Simulation summary

1. La4Zn2O (I4/mmm): r2SCAN meta-GGA density ρ 6.18 g cm⁻³, E_hull (compound itself excluded from the hull) 40 meV/atom, cohesion energy 4.11 eV per atom, D(E_F) 0.40 per eV per atom
2. Nb2BN (Cmcm): r2SCAN meta-GGA density ρ 7.92 g cm⁻³, E_hull (compound itself excluded from the hull) 33 meV/atom, cohesion energy 7.02 eV per atom, D(E_F) 0.26 per eV per atom; vs experimental value: density = 7.85 g/cm³ (orthorhombic, powder, X-ray density, nitrogen-deficient Nb2BN(1-x), X-ray diffraction)
3. BiInTa2O8 (P-1): r2SCAN meta-GGA density ρ 8.83 g cm⁻³, E_hull (compound itself excluded from the hull) 29 meV/atom, cohesion energy 6.11 eV per atom
4. Hf2TiC2 (C2/m): r2SCAN meta-GGA density ρ 10.16 g cm⁻³, E_hull (compound itself excluded from the hull) 50 meV/atom, cohesion energy 7.43 eV per atom, D(E_F) 0.33 per eV per atom